Relaxed structures from a DFT study of interstitial Na near the interface of amorphous Al2O3 on amorphous InGaZn4O7

They can include metastable forms and reference structures, such as a clean host or a free molecule. Learned potentials proposed many of the starting structures, and made any amorphous part.

A periodic cell (Al52Ga11In11NaO155Zn44, charge +1), relaxed in r2SCAN:
274
Lattice="11 0 0 0 11 0 0 0 25.5228" pbc="T T T"
Al 3.626 1.345 0.024
Zn 3.53 4.355 0.044
Zn 0.565 1.32 0.209
O 5.484 3.847 0.177
O 8.582 7.752 0.199
Al 10.698 4.554 0.346
Zn 2.251 6.978 0.408
Zn 5.101 8.646 0.418
Ga 6.65 0.5 0.521
Zn 10.533 7.882 0.452
O 7.021 9.731 0.594
In 7.588 5.82 0.697
O 3.215 8.841 0.799
Zn 8.618 2.319 1.421
O 2.994 5.578 1.43
O 6.025 7.199 1.451
O 3.925 1.886 1.682
O 10.424 1.559 1.827
O 6.87 1.378 2.12
O 7.749 3.989 2.072
O 10.856 4.455 2.137
O 0.884 7.591 2.086
In 7.756 8.454 2.144
In 5.684 3.193 2.275
Zn 4.462 6.508 2.374
Zn 1.354 5.68 2.575
O 8.71 6.599 2.58
Zn 2.359 8.905 2.636
Zn 10.71 10.898 2.792
Ga 3.043 0.959 3.037
O 9.546 9.361 2.975
O 1.666 10.688 3.02
Zn 0.333 2.769 3.171
O 4.869 4.877 3.327
Zn 10.492 7.676 3.518
In 8.943 4.813 3.645
O 3.799 7.906 3.606
O 6.96 9.596 3.666
Zn 6.325 0.619 3.838
O 2.161 2.437 3.804
O 4.408 10.98 3.78
O 5.459 2.503 4.388
O 1.947 5.47 4.439
Zn 5.247 8.983 4.416
Ga 8.659 10.029 4.621
O 10.201 3.375 4.711
In 3.424 3.851 4.669
O 10.287 0.184 4.79
Zn 5.739 5.771 4.826
O 0.94 8.393 4.82
O 9.953 6.326 5.044
Zn 2.612 7.298 5.057
Zn 1.034 10.348 5.189
O 7.562 5.021 5.271
O 7.675 0.463 5.35
O 6.369 7.406 5.545
Zn 4.322 0.598 5.644
In 0.376 4.843 5.747
O 8.926 8.668 5.843
Zn 9.441 1.607 5.901
Ga 8.139 6.873 5.902
O 2.465 0.299 6.12
O 4.653 4.676 6.089
In 6.456 3.26 6.169
O 5.03 9.789 6.184
O 1.844 3.616 6.648
In 10.785 7.977 6.576
O 3.275 7.74 6.806
Zn 6.631 10.824 6.884
O 5.414 1.49 7.019
Zn 1.542 1.683 6.991
O 8.217 2.501 7.139
Zn 5.362 8.165 7.2
Zn 2.899 9.649 7.302
O 0.587 6.192 7.422
O 0.818 9.54 7.415
O 10.726 1.53 7.57
O 8.727 6.867 7.726
Zn 4.686 5.136 7.966
O 6.256 4.058 8.21
Zn 2.364 6.83 8.205
O 6.747 9.644 8.399
Zn 4.25 1.247 8.543
Zn 9.728 2.897 8.54
Ga 1.986 3.877 8.507
O 5.604 6.779 8.496
Zn 0.05 10.869 8.57
Zn 7.029 2.372 8.766
Zn 7.314 5.635 8.815
O 2.568 2.154 8.854
Zn 10.257 5.749 8.924
O 3.851 10.359 8.86
O 3.127 5.162 9.119
In 8.33 8.51 9.082
O 8.81 4.489 9.345
O 0.419 4.043 9.426
O 9.499 10.152 9.628
O 2.372 7.734 9.848
O 5.706 1.453 9.904
Zn 5.679 10.285 10.015
O 8.588 2.067 10.091
O 1.132 0.015 10.211
O 10.441 7.179 10.224
Zn 5.52 7.293 10.344
O 7.518 7.098 10.386
In 2.811 9.662 10.581
Ga 8.531 0.364 10.76
In 2.131 1.748 10.924
Ga 1.08 7.284 11.041
Ga 8.433 3.725 11.1
O 4.739 8.886 11.13
Zn 3.46 5.167 11.201
Ga 5.402 2.55 11.337
Zn 10.767 9.953 11.293
O 7.13 10.405 11.329
O 6.617 3.956 11.366
Zn 0.389 4.44 11.385
O 3.692 3.244 11.457
O 3.503 0.368 11.696
Zn 8.968 6.968 11.678
O 9.591 5.001 11.844
O 4.925 6.205 11.942
O 1.187 8.847 12
O 0.662 2.657 12.109
O 1.689 5.807 12.071
O 9.73 0.339 12.162
O 9.328 8.651 12.599
Zn 6.456 5.361 12.77
Zn 4.677 7.989 12.83
O 8.502 2.713 12.917
Ga 10.159 1.888 13.009
Zn 7.704 9.617 12.992
O 5.618 1.716 13.105
Al 4.089 0.645 13.302
O 7.975 6.277 13.634
Zn 10.927 8.68 13.633
Zn 9.659 5.383 13.794
O 3.012 7.63 13.906
Zn 4.3 3.284 14.044
Al 1.977 6.128 14.021
O 3.073 1.743 14.126
Ga 7.12 2.473 14.106
Zn 1.491 2.842 14.084
O 6.248 8.366 14.1
O 2.809 4.524 14.241
O 4.213 10.115 14.214
O 0.241 6.843 14.258
O 6.188 4.121 14.353
O 10.795 4.061 14.404
O 10.996 1.495 14.534
O 1.12 9.867 14.613
O 7.206 10.663 14.595
Al 2.718 9.187 14.764
Al 7.52 7.362 14.969
Al 5.726 9.906 15.237
Al 0.298 0.14 15.528
Na 4.646 7.447 15.495
O 7.781 1.915 15.778
O 8.896 7.923 15.906
Al 8.108 0.198 15.983
O 1.81 5.955 15.98
O 9.703 10.473 15.964
O 4.591 3.215 16.124
Al 10.83 3.874 16.12
Al 5.917 4.74 16.093
Al 0.256 6.751 16.063
Al 2.912 4.415 16.168
O 6.63 6.443 16.176
O 1.517 3.239 16.294
O 4.306 5.594 16.297
O 3.097 8.836 16.405
O 5.342 0.217 16.534
O 10.156 5.514 16.657
O 6.115 8.878 16.686
O 0.924 0.545 17.041
O 7.442 4.232 16.983
O 0.359 8.256 17.01
Al 9.738 9.007 16.964
Al 4.846 1.803 17.13
O 9.854 2.992 17.232
Al 7.993 2.59 17.493
Al 1.639 1.987 17.565
Al 8.671 5.335 17.629
Al 1.989 8.716 17.724
O 7.711 10.907 17.71
Al 3.592 6.126 17.846
Al 6.445 7.443 17.836
O 3.307 1.523 17.972
Al 6.04 10.216 17.966
O 3.007 4.508 18.079
O 6.197 2.371 18.195
O 5.122 6.476 18.614
O 7.822 6.575 18.555
O 2.483 7.242 18.573
O 9.519 9.416 18.681
O 2.215 10.022 18.86
O 8.815 1.852 19.006
O 1.079 2.845 19.004
Al 10.212 3.033 19.121
O 6.032 8.791 19.099
Al 8.943 0.099 19.226
O 9.194 4.543 19.171
O 5.107 0.112 19.321
Al 3.338 0.319 19.272
Al 2.488 4.044 19.705
Al 5.798 3.048 19.752
O 6.517 4.629 20.137
O 1.12 5.316 20.052
Al 10.013 8.481 20.079
O 4.006 3.016 20.188
Al 8.2 5.603 20.205
O 0.739 8.388 20.17
O 10.684 0.248 20.277
Al 5.264 5.852 20.258
Al 1.997 6.987 20.323
Al 1.185 10.135 20.433
O 9.351 6.969 20.493
O 3.594 5.517 20.648
Al 5.08 8.587 20.588
O 7.79 10.779 20.563
O 2.474 0.389 20.813
Al 6.137 0.278 20.857
O 10.483 3.038 20.967
O 3.347 8.28 20.97
O 6.011 2.007 21.165
O 5.916 7.133 21.261
Al 0.476 4.424 21.415
Al 10.749 1.433 21.674
O 9.529 9.163 21.659
O 5.328 9.937 21.669
Al 4.404 2.548 21.897
O 2.112 3.795 21.948
O 8.363 5.55 22.064
O 1.839 6.634 22.137
Al 9.039 7.295 22.224
Al 8.434 10.471 22.247
O 0.967 10.047 22.378
O 9.245 1.12 22.536
Al 3.267 5.306 22.508
Al 2.37 0.291 22.598
O 4.013 1.089 22.785
O 4.728 4.05 22.819
Al 2.994 8.037 22.757
O 1.093 1.607 22.91
O 6.862 0.277 23.025
O 10.756 4.827 22.984
O 7.652 7.926 23.06
O 4.224 6.784 23.165
Al 5.991 7.206 23.152
O 10.454 7.485 23.299
O 7.542 3.362 23.418
Al 8.936 4.573 23.377
Al 10.642 9.296 23.402
Al 5.094 10.523 23.405
O 3.278 9.808 23.488
Al 7.907 1.642 23.564
Al 1.636 3.24 23.728
Al 0.832 6.344 23.675
O 8.999 9.941 23.916
Al 6.035 4.199 24.039
O 2.265 5.043 24.057
O 5.756 8.842 24.127
O 1.964 7.833 24.242
O 6.547 5.856 24.256
Al 7.731 8.893 24.587
O 3.033 2.714 24.695
Al 2.14 9.551 25.016
O 5.055 0.389 25.101
O 0.405 3.139 25.088
O 0.323 9.513 25.11
O 9.076 4.71 25.155
O 8.029 1.466 25.289
O 0.361 6.122 25.44
O 2.183 0.314 25.468

A periodic cell (Al52Ga11In11NaO155Zn44, net moment 1 μB), relaxed in r2SCAN:
274
Lattice="11 0 0 0 11 0 0 0 25.5228" pbc="T T T"
Al 3.62 1.338 0.025
Zn 3.531 4.353 0.054
Zn 0.556 1.313 0.222
O 5.482 3.843 0.168
O 8.57 7.743 0.189
Al 10.687 4.548 0.348
Zn 2.231 6.974 0.421
Zn 5.088 8.633 0.421
Ga 6.639 0.49 0.521
Zn 10.517 7.875 0.469
O 7.013 9.722 0.596
In 7.573 5.804 0.699
O 3.203 8.839 0.799
Zn 8.608 2.306 1.425
O 2.987 5.574 1.436
O 6.011 7.193 1.444
O 3.927 1.873 1.678
O 10.41 1.543 1.822
O 6.86 1.369 2.117
O 7.731 3.974 2.066
O 10.849 4.446 2.134
O 0.88 7.583 2.082
In 7.749 8.439 2.149
In 5.67 3.184 2.284
Zn 4.458 6.497 2.386
Zn 1.348 5.664 2.588
O 8.688 6.576 2.555
Zn 2.358 8.897 2.65
Zn 10.709 10.888 2.798
Ga 3.044 0.955 3.042
O 9.546 9.342 2.982
O 1.667 10.684 3.009
Zn 0.326 2.76 3.173
O 4.868 4.867 3.339
Zn 10.508 7.673 3.53
In 8.935 4.802 3.639
O 3.801 7.901 3.611
O 6.966 9.582 3.678
Zn 6.34 0.598 3.829
O 2.157 2.436 3.794
O 4.418 10.963 3.762
O 5.432 2.476 4.412
Zn 5.231 9 4.421
O 1.936 5.473 4.451
Ga 8.671 10.021 4.633
O 10.19 3.363 4.709
In 3.409 3.853 4.695
O 10.296 0.175 4.79
Zn 5.74 5.787 4.828
O 0.964 8.41 4.814
O 9.943 6.346 5.033
Zn 2.619 7.286 5.069
Zn 1.062 10.372 5.19
O 7.684 0.464 5.344
O 7.559 5.024 5.267
Zn 4.361 0.666 5.614
O 6.38 7.418 5.557
In 0.359 4.844 5.765
Zn 9.451 1.627 5.876
Ga 8.155 6.878 5.905
O 8.934 8.686 5.889
O 2.502 0.346 6.092
O 4.665 4.691 6.096
In 6.465 3.28 6.165
O 5.014 9.812 6.193
In 10.819 8.016 6.578
O 1.875 3.635 6.655
O 3.304 7.741 6.809
Zn 6.64 10.826 6.876
O 5.452 1.502 7.044
Zn 1.551 1.704 6.976
O 8.225 2.509 7.132
Zn 5.381 8.163 7.199
Zn 2.967 9.681 7.248
O 0.598 6.225 7.429
O 0.872 9.578 7.404
O 10.739 1.54 7.558
O 8.703 6.84 7.739
Zn 4.689 5.148 7.971
O 6.255 4.06 8.221
Zn 2.379 6.846 8.209
O 6.752 9.645 8.394
Zn 4.249 1.278 8.531
Zn 9.731 2.919 8.501
Ga 2 3.898 8.515
O 5.605 6.788 8.524
Zn 0.063 10.883 8.559
Zn 7.019 2.359 8.743
Zn 7.315 5.635 8.804
O 2.579 2.177 8.884
Zn 10.262 5.762 8.906
O 3.849 10.396 8.852
In 8.331 8.499 9.07
O 3.143 5.174 9.153
O 8.819 4.497 9.344
O 0.425 4.053 9.424
O 9.511 10.146 9.621
O 5.704 1.456 9.918
O 2.385 7.742 9.859
Zn 5.688 10.31 9.984
O 8.597 2.067 10.068
O 1.113 0.044 10.229
O 10.451 7.173 10.236
O 7.524 7.102 10.417
Zn 5.528 7.289 10.375
In 2.789 9.693 10.543
Ga 8.53 0.366 10.718
In 2.14 1.766 10.939
Ga 1.091 7.286 11.044
Ga 8.451 3.715 11.07
O 4.731 8.92 11.065
Zn 3.492 5.196 11.221
Zn 10.756 9.962 11.3
O 7.139 10.404 11.321
Ga 5.401 2.54 11.355
O 6.629 3.942 11.35
Zn 0.388 4.436 11.369
O 3.708 3.262 11.521
O 3.489 0.366 11.732
Zn 8.995 6.982 11.685
O 9.589 4.992 11.85
O 4.942 6.255 12.029
O 1.191 8.86 11.994
O 0.662 2.658 12.129
O 1.681 5.798 12.077
O 9.676 0.335 12.179
O 9.379 8.659 12.613
Zn 6.576 5.376 12.666
Zn 4.678 8.239 12.809
O 8.494 2.721 12.923
Ga 10.15 1.89 13.021
Zn 7.849 9.741 12.989
O 5.616 1.707 13.129
Al 4.087 0.609 13.341
Zn 10.991 8.664 13.636
O 7.992 6.285 13.65
Zn 9.655 5.345 13.796
O 2.982 7.583 13.878
Al 1.913 6.109 14.009
Ga 7.106 2.508 14.109
Zn 1.493 2.789 14.105
Zn 4.295 3.249 14.055
O 3.089 1.707 14.192
O 2.831 4.54 14.25
O 0.196 6.799 14.243
O 6.163 8.244 14.175
O 4.216 10.042 14.208
O 10.762 3.986 14.414
O 6.166 4.161 14.351
Na 4.757 6.351 14.388
O 0.035 1.401 14.493
O 7.172 10.56 14.603
O 1.179 9.775 14.705
Al 2.781 9.057 14.85
Al 7.519 7.344 15.019
Al 5.713 9.724 15.268
Al 0.306 0.075 15.534
O 7.757 1.874 15.752
O 8.988 7.83 15.899
O 9.681 10.431 15.944
Al 8.074 0.154 15.967
O 1.768 5.957 15.971
O 4.628 3.185 16.146
Al 10.816 3.835 16.135
Al 0.183 6.744 16.058
Al 2.894 4.432 16.177
Al 5.926 4.674 16.161
O 6.691 6.359 16.215
O 1.521 3.222 16.284
O 4.326 5.597 16.255
O 3.186 8.731 16.485
O 5.323 0.12 16.55
O 10.138 5.459 16.665
O 6.358 8.861 16.714
O 7.447 4.15 17.018
O 0.364 8.24 17.027
Al 9.739 8.981 16.969
O 0.894 0.526 17.05
Al 4.848 1.737 17.122
O 9.859 2.913 17.234
Al 7.99 2.501 17.512
Al 1.631 1.964 17.558
Al 8.635 5.315 17.625
Al 3.585 6.232 17.732
Al 1.992 8.7 17.744
O 7.725 10.985 17.724
Al 6.43 7.408 17.82
O 3.299 1.496 17.959
O 3.003 4.585 18.039
Al 6.078 10.197 17.986
O 6.184 2.317 18.2
O 5.1 6.458 18.585
O 7.803 6.552 18.573
O 2.464 7.235 18.598
O 9.492 9.409 18.677
O 2.204 10.019 18.863
O 1.089 2.861 18.978
O 8.81 1.863 19.065
Al 10.215 3.032 19.124
O 5.979 8.768 19.09
Al 8.95 0.106 19.245
O 9.204 4.541 19.165
O 5.106 0.101 19.334
Al 3.34 0.304 19.277
Al 2.494 4.081 19.647
Al 5.782 3.033 19.741
O 6.502 4.616 20.119
O 1.118 5.3 20.061
Al 10.003 8.477 20.078
O 3.986 3.027 20.157
Al 8.197 5.591 20.2
Al 5.243 5.842 20.228
O 0.727 8.381 20.174
O 10.678 0.236 20.275
Al 1.994 6.972 20.333
Al 1.181 10.122 20.439
O 9.342 6.965 20.49
Al 5.054 8.578 20.592
O 7.773 10.766 20.56
O 3.579 5.516 20.654
O 2.465 0.382 20.815
Al 6.124 0.278 20.88
O 10.505 3.021 20.964
O 3.323 8.281 20.981
O 5.976 2.009 21.165
O 5.892 7.118 21.249
Al 0.5 4.399 21.426
Al 10.745 1.418 21.68
O 9.52 9.16 21.655
O 5.312 9.925 21.674
Al 4.357 2.558 21.882
O 2.127 3.775 21.98
O 8.357 5.54 22.057
O 1.829 6.622 22.143
Al 9.03 7.287 22.219
Al 8.42 10.459 22.245
O 0.952 10.045 22.379
O 9.233 1.11 22.529
Al 3.263 5.299 22.517
Al 2.359 0.286 22.605
O 3.996 1.09 22.779
O 4.72 4.049 22.811
Al 2.979 8.03 22.766
O 1.082 1.598 22.918
O 6.846 0.277 23.004
O 10.753 4.816 22.979
O 7.638 7.925 23.045
Al 5.981 7.197 23.143
O 4.214 6.782 23.169
O 10.443 7.478 23.293
O 7.536 3.354 23.406
Al 8.931 4.566 23.373
Al 10.629 9.288 23.407
Al 5.078 10.513 23.406
O 3.265 9.802 23.489
Al 7.895 1.635 23.559
Al 1.634 3.235 23.745
Al 0.821 6.337 23.681
O 8.982 9.933 23.912
Al 6.028 4.191 24.03
O 2.259 5.044 24.07
O 5.748 8.836 24.126
O 6.542 5.848 24.24
O 1.95 7.828 24.246
Al 7.716 8.881 24.587
O 3.033 2.712 24.703
Al 2.126 9.545 25.022
O 5.047 0.381 25.092
O 0.399 3.134 25.091
O 9.068 4.701 25.148
O 0.308 9.506 25.11
O 8.013 1.458 25.282
O 0.343 6.118 25.438
O 2.174 0.311 25.452

A periodic cell (Al52Ga11In11NaO155Zn44, net moment 1 μB), relaxed in r2SCAN:
274
Lattice="11 0 0 0 11 0 0 0 25.5228" pbc="T T T"
Al 3.622 1.343 0.01
Zn 3.522 4.349 0.048
Zn 0.561 1.318 0.222
O 5.474 3.836 0.166
O 8.58 7.749 0.193
Al 10.694 4.548 0.342
Zn 2.232 6.987 0.429
Zn 5.094 8.64 0.425
Ga 6.64 0.493 0.523
Zn 10.524 7.874 0.472
O 7.019 9.726 0.595
In 7.583 5.809 0.706
O 3.207 8.849 0.797
Zn 8.61 2.308 1.429
O 2.99 5.575 1.425
O 6.015 7.197 1.445
O 3.917 1.877 1.666
O 10.413 1.543 1.818
O 6.86 1.372 2.118
O 7.73 3.978 2.062
O 10.855 4.444 2.127
O 0.885 7.581 2.079
In 7.753 8.444 2.152
In 5.668 3.185 2.283
Zn 4.46 6.497 2.383
Zn 1.353 5.659 2.587
O 8.692 6.577 2.557
Zn 2.359 8.901 2.652
Zn 10.712 10.89 2.803
Ga 3.043 0.956 3.035
O 9.548 9.343 2.984
O 1.667 10.687 2.994
Zn 0.328 2.759 3.172
O 4.864 4.867 3.335
Zn 10.509 7.671 3.527
In 8.933 4.799 3.64
O 3.801 7.901 3.605
O 6.966 9.59 3.675
Zn 6.34 0.605 3.835
O 2.158 2.434 3.792
O 4.417 10.967 3.758
O 5.438 2.479 4.407
O 1.938 5.471 4.449
Zn 5.233 8.999 4.415
Ga 8.669 10.023 4.636
O 10.188 3.359 4.705
In 3.409 3.848 4.698
O 10.296 0.176 4.793
Zn 5.74 5.779 4.827
O 0.961 8.405 4.809
O 9.944 6.343 5.03
Zn 2.619 7.286 5.065
Zn 1.049 10.361 5.212
O 7.683 0.464 5.35
O 7.559 5.019 5.268
O 6.381 7.415 5.542
Zn 4.354 0.657 5.613
In 0.36 4.838 5.76
Zn 9.451 1.626 5.885
Ga 8.152 6.873 5.9
O 8.931 8.683 5.888
O 2.499 0.333 6.1
O 4.668 4.684 6.096
In 6.465 3.272 6.173
O 5.017 9.809 6.187
O 1.873 3.625 6.646
In 10.814 7.999 6.574
O 3.298 7.742 6.806
Zn 6.635 10.83 6.883
O 5.44 1.499 7.037
Zn 1.552 1.696 6.98
O 8.225 2.505 7.143
Zn 5.379 8.164 7.187
Zn 2.964 9.675 7.263
O 0.599 6.213 7.428
O 0.861 9.572 7.39
O 10.739 1.538 7.565
O 8.713 6.834 7.729
Zn 4.693 5.141 7.97
O 6.259 4.057 8.228
Zn 2.378 6.843 8.207
O 6.749 9.648 8.398
Zn 4.255 1.259 8.539
Zn 9.731 2.909 8.525
Ga 1.996 3.889 8.505
O 5.607 6.786 8.501
Zn 0.062 10.876 8.556
Zn 7.031 2.359 8.758
Zn 7.318 5.634 8.811
O 2.582 2.168 8.871
Zn 10.263 5.752 8.908
O 3.867 10.371 8.866
In 8.339 8.504 9.045
O 3.137 5.167 9.136
O 0.43 4.048 9.432
O 8.819 4.493 9.357
O 9.509 10.147 9.623
O 5.707 1.455 9.913
O 2.39 7.734 9.86
Zn 5.688 10.29 10.01
O 8.597 2.065 10.093
O 1.137 0.019 10.208
O 10.456 7.171 10.229
Zn 5.531 7.306 10.344
O 7.526 7.115 10.387
In 2.818 9.67 10.571
Ga 8.539 0.359 10.75
In 2.132 1.756 10.924
Ga 1.092 7.281 11.044
Ga 8.441 3.725 11.095
O 4.744 8.895 11.137
Zn 3.469 5.173 11.192
Ga 5.411 2.551 11.342
Zn 10.776 9.948 11.272
O 7.128 10.424 11.338
O 6.628 3.952 11.384
Zn 0.391 4.445 11.38
O 3.706 3.251 11.508
O 3.49 0.371 11.711
Zn 8.979 6.971 11.663
O 9.595 5.001 11.855
O 4.932 6.209 11.947
O 1.186 8.847 12.004
O 0.662 2.658 12.119
O 1.695 5.808 12.087
O 9.734 0.322 12.162
O 9.321 8.637 12.62
Zn 6.465 5.367 12.769
Zn 4.673 7.989 12.828
O 8.51 2.709 12.928
Ga 10.16 1.873 13
Zn 7.705 9.62 12.986
O 5.617 1.712 13.118
Al 4.082 0.65 13.312
Zn 10.931 8.684 13.627
O 7.975 6.27 13.652
Zn 9.661 5.385 13.795
O 3.012 7.632 13.913
Zn 4.293 3.295 14.009
Al 1.976 6.128 14.02
O 3.07 1.745 14.146
Ga 7.119 2.474 14.105
Zn 1.486 2.845 14.082
O 6.242 8.366 14.107
O 4.21 10.118 14.222
O 2.807 4.527 14.253
O 0.25 6.853 14.275
O 6.185 4.12 14.354
O 10.818 4.087 14.418
O 10.984 1.504 14.541
O 1.12 9.874 14.617
O 7.207 10.658 14.6
Al 2.716 9.19 14.766
Al 7.516 7.364 14.971
Al 5.725 9.903 15.237
Al 0.296 0.146 15.529
Na 4.642 7.446 15.494
O 7.778 1.913 15.782
O 8.879 7.929 15.923
Al 8.106 0.198 15.985
O 1.821 5.957 16.002
O 9.703 10.477 15.968
O 4.586 3.215 16.122
Al 10.838 3.883 16.129
Al 5.914 4.739 16.088
Al 0.267 6.751 16.074
Al 2.921 4.405 16.168
O 6.626 6.444 16.18
O 1.52 3.238 16.303
O 4.308 5.592 16.299
O 3.091 8.837 16.408
O 5.341 0.218 16.537
O 10.16 5.522 16.671
O 6.1 8.878 16.691
O 0.92 0.546 17.044
O 7.441 4.234 16.98
O 0.356 8.26 17.015
Al 9.736 9.01 16.966
Al 4.843 1.804 17.125
O 9.854 2.999 17.232
Al 7.991 2.593 17.49
Al 1.639 1.986 17.57
Al 8.667 5.34 17.629
Al 1.985 8.721 17.728
O 7.709 10.901 17.712
Al 3.577 6.128 17.837
Al 6.436 7.443 17.834
O 3.307 1.52 17.975
Al 6.036 10.216 17.97
O 3.011 4.505 18.087
O 6.195 2.371 18.192
O 5.107 6.485 18.613
O 7.811 6.573 18.559
O 2.473 7.244 18.573
O 9.518 9.417 18.683
O 2.212 10.026 18.864
O 8.813 1.85 19
O 1.075 2.844 19.007
Al 10.208 3.034 19.118
O 6.034 8.791 19.102
Al 8.939 0.098 19.224
O 9.185 4.542 19.17
O 5.106 0.111 19.329
Al 3.338 0.32 19.279
Al 5.791 3.044 19.749
Al 2.487 4.046 19.714
O 1.111 5.319 20.047
O 6.508 4.627 20.129
Al 10.011 8.48 20.08
O 4.002 3.008 20.188
Al 8.192 5.603 20.204
O 0.737 8.39 20.172
O 10.681 0.25 20.276
Al 5.256 5.851 20.251
Al 1.992 6.987 20.323
Al 1.181 10.137 20.438
O 9.349 6.967 20.489
O 3.588 5.512 20.645
Al 5.078 8.581 20.586
O 7.789 10.779 20.561
O 2.471 0.385 20.819
Al 6.138 0.276 20.872
O 10.473 3.039 20.962
O 3.346 8.274 20.967
O 6.011 2.008 21.163
O 5.915 7.126 21.256
Al 0.468 4.427 21.409
Al 10.743 1.435 21.672
O 9.523 9.162 21.654
O 5.326 9.927 21.669
Al 4.403 2.543 21.897
O 2.105 3.796 21.932
O 8.356 5.55 22.058
O 1.836 6.633 22.133
Al 9.036 7.295 22.221
Al 8.434 10.469 22.246
O 0.958 10.049 22.381
O 9.24 1.12 22.534
Al 3.263 5.301 22.505
Al 2.364 0.29 22.608
O 4.013 1.082 22.779
O 4.725 4.049 22.809
Al 2.993 8.031 22.757
O 1.09 1.612 22.896
O 6.856 0.276 23.008
O 10.747 4.828 22.975
O 7.648 7.927 23.055
O 4.223 6.777 23.158
Al 5.99 7.2 23.152
O 10.454 7.484 23.289
O 7.535 3.359 23.408
Al 8.927 4.574 23.375
Al 10.639 9.291 23.411
Al 5.088 10.509 23.405
O 3.276 9.797 23.478
Al 7.9 1.64 23.563
Al 1.631 3.239 23.723
Al 0.83 6.342 23.677
O 8.994 9.939 23.913
Al 6.029 4.195 24.038
O 2.257 5.037 24.046
O 5.752 8.835 24.126
O 6.547 5.85 24.247
O 1.965 7.824 24.241
Al 7.728 8.888 24.591
O 3.036 2.714 24.678
Al 2.135 9.544 25.013
O 5.05 0.38 25.091
O 0.404 3.136 25.078
O 9.072 4.705 25.148
O 0.318 9.499 25.111
O 8.014 1.462 25.285
O 2.175 0.318 25.415
O 0.353 6.117 25.432
